{"compound": "gas-phase reaction MoO2Br2 + Si(OH)(OSiH3)3 → MoO2(OH)Br + SiBr(OSiH3)3", "system": "second reactant: a molecular model of a lone silanol; surface modeled: silica", "method": "ωB97X-D3(BJ)", "distance between the Mo and Br atoms of the reacting bond in the first reactant [angstrom]": 2.38, "first-reactant Mayer bond order for the Mo–Br bond that undergoes reaction": 1.03, "Hirshfeld charge of Mo in the first reactant [e]": 0.83, "r(Si-O) for the reacting bond of reactant 2 [angstrom]": 1.63, "MBO of the reacting Si–O bond in reactant 2": 1.34, "q_Hirshfeld(Si) at the reaction site in reactant 2 [e]": 0.61}
{"compound": "gaseous InMeI", "system": "name: iodo(methyl)indium", "method": "ωB97M-V without VV10//ωB97X-D3(BJ)", "total dipole moment [D]": 2.97}
{"compound": "TiO2 in the rutile structure with Ti partially replaced by Sc and V (1 and 1, respectively, in 8 formula units)", "system": "lowest arrangement found, stress-free, space group P1", "method": "r2SCAN+rVV10", "remark": "not checked against measurements", "⟨Ti–X⟩ bond length [angstrom]": 1.940, "shortest nearest-neighbour bond length at Ti sites [angstrom]": 1.820, "Ti effective coordination number": 5.5, "max. Ti displacement from ideal site [angstrom]": 0.19, "⟨V–X⟩ bond length [angstrom]": 1.790, "shortest nearest-neighbour bond length at V sites [angstrom]": 1.720}
{"compound": "non-crystalline InGaZnO4", "system": "In atom (bonded to 5 O; to 6 O without the defect; 2.37 Å from the defect) at an O vacancy (charge +2; the missing O was bonded to 3 In and 1 Ga; nearest metals In at 2.2 Å, Ga at 2.4 Å, In at 2.4 Å, In at 2.6 Å and Ga at 3.4 Å)", "method": "LAK on r2SCAN geometries", "remark": "such values missed their lab check, which had only other elements; a learned potential made the glass", "¹¹⁵In C_Q [MHz]": 107}
{"compound": "gas-phase dissociative ionization e⁻ + GaMe2(NH2) → GaMe2⁺ + NH2 + 2 e⁻", "method": "PBE0-D3(BJ)//ωB97X-D3(BJ)", "remark": "not checked against measurements", "0 K thermochemical limit for the reaction [eV]": 9.76}
{"compound": "α-AlF3 (11-20)", "system": "reaction AlH* + F* + H2(g) → AlH2* + HF(g) at a top Al atom (originally bonded to 5 F), 1.39 nm² cell", "method": "RPBE//r2SCAN+rVV10", "remark": "not checked against measurements", "ΔE_uptake of the ligand [eV]": 1.86}
{"compound": "[Ti(C4H5O4)(OH)3(H2O)] dissolved in water", "system": "distorted octahedral, singlet, ligand bound by 2 carboxyl O, protonated at carboxyl O; ligand, in any protonation state: succinate", "method": "B3LYP-D4/C-PCM with no outer waters", "highest harmonic frequency [cm^-1]": 3797}
{"compound": "gaseous Al(SiMe3)Cl2⁻", "system": "doublet, anion of: dichloro(trimethylsilyl)aluminium", "method": "ωB97X-D3(BJ)", "net Hirshfeld charge on the Al atom [e]": 0.02, "Hirshfeld charge on the trimethylsilyl ligand [e]": -0.30, "Hirshfeld net atomic charge on each chlorine [e]": -0.36, "Hirshfeld spin population on the Al atom": 0.72, "Hirshfeld spin population on the trimethylsilyl ligand": 0.16, "integrated spin density on each Cl atom (Hirshfeld partitioning)": 0.07}
{"compound": "Al/Co-terminated CoAl(110) with adsorbed C2H4", "method": "detailed balance with unit sticking on optB88-vdW//rev-vdW-DF2", "remark": "the same calculation in rev-vdW-DF2 missed its lab check on binding energies", "common logarithm of the desorption rate coefficient k_des in s⁻¹ at 200 °C": 4.0, "common logarithm of the desorption rate coefficient k_des in s⁻¹ at 300 °C": 6.3, "common logarithm of the desorption rate coefficient k_des in s⁻¹ at 400 °C": 7.8}
{"compound": "In-Ga-Zn oxide (amorphous, 1:3:6 metal atomic ratio)", "system": "Ga atom (bonded to 4 O; 3.81 Å from the defect) at an O vacancy holding one H (charge +1; as H on metal; the missing O was bonded to 1 Ga and 2 Zn; nearest metals Ga at 1.8 Å, Zn at 1.9 Å, Zn at 2.3 Å, Zn at 2.6 Å and Ga at 3.3 Å)", "method": "LAK on r2SCAN geometries", "remark": "such values missed their lab check; a learned potential made the glass", "C_Q(⁷¹Ga) [MHz]": -22.3}
{"compound": "electron-induced dipolar dissociation of gaseous AsH(CF3) into H⁻ and rearranged As(CF3)⁺", "method": "CCSD(T)//ωB97X-D3(BJ)", "remark": "not checked against measurements", "0 K thermochemical limit for the reaction [eV]": 10.91}
{"compound": "1st TS of Si-O scission in SiO2 wet etching (etchant H2SO4, water solvent, cluster model SiF3-OSiH3)", "system": "3 further explicit waters, etchant at 1 mol/L, its parts already together, associative path; at this point: Si-O forms", "method": "B3LYP-D4/C-PCM", "r(Si–O_leaving) [angstrom]": 1.604, "absolute value of the imaginary frequency [cm^-1]": 154, "d(Si–O) of the forming bond [angstrom]": 2.185, "angle between the incoming and leaving groups at the reaction center [degrees]": 87}